Calculated properties

DFT-PBE predicts that rock-salt YN (space group Fm-3m) has a Poisson's ratio (Voigt–Reuss–Hill average) of 0.197, a polycrystalline longitudinal sound velocity of 7.436 km/s, a polycrystalline transverse sound velocity of 4.568 km/s and an elastic-constant Debye temperature T<sub>D</sub> of 612.0 K.
DFT-r2SCAN gives MoRh3 (space group Pm-3m) an elastic tensor component C<sub>44</sub> of 189.7 GPa, a Poisson's ratio (Voigt–Reuss–Hill average) of 0.269, a polycrystalline longitudinal sound velocity of 6.510 km/s, a polycrystalline transverse sound velocity of 3.658 km/s and an elastic-constant Debye temperature T<sub>D</sub> of 502.3 K.